| formula | space group | system | theory | remark | electron effective mass [m0] |
|---|---|---|---|---|---|
| ZrSnTe4 | Cmc21 | two-dimensional (2D) nanosheet, 2-layer stack | rev-vdW-DF2 | - | 0.37 |
| CdZn2Se2Te | P3m1 | - | DFT (r2SCAN) | - | 0.11 |
| Cd2Zn2S3Se | Cm | - | DFT (PBEsol) | - | 0.13 |
| Cd2SnSe3S | Cm | - | DFT (PBEsol) | - | 0.14 |
| Sr3In3SnGe2H3 | R3 | - | SCAN+rVV10 | doubtful | 0.24 |
| KLiAgVO4 | I-4 | - | TASK | - | 2.41 |
| CsCaInBr6 | P312 | - | DFT (r2SCAN) | - | 0.81 |
| NaBaSrO6At | F-43m | - | DFT (PBEsol) | - | 0.42 |